r2SCAN+rVV10 predicts that the reaction Ti(NMe2)4 → Ti(NMe2)3* + NMe2* (dissociative adsorption) on bare β-Si3N4(0001) (in-plane supercell area of 1.50 nm²) has a TS bond length of the new Ti-N bond of 1.99 Å, a TS bond length of the new N-Si bond of 1.75 Å and a TS bond length of the scissile Ti-N bond of 3.50 Å.